Calculations on ordered PbS0.25Te0.75 (space group #166) (25% unlike-species pairs, R3m ordering) with r2SCAN yield a crystal density of 7.910 g/cm^3, a mean distance to the closest neighbouring atom of 3.171 Å, a lattice constant a of 4.522 Å and a c-axis lattice parameter of 88.47 Å. Calculations on BiY2Se (space group #227) with r2SCAN yield a crystal density of 7.008 g/cm^3, a mean distance to the closest neighbouring atom of 2.982 Å, a lattice constant a of 12.09 Å and a mean distance d_avg of the 6 nearest atoms from the Se site of 2.939 Å.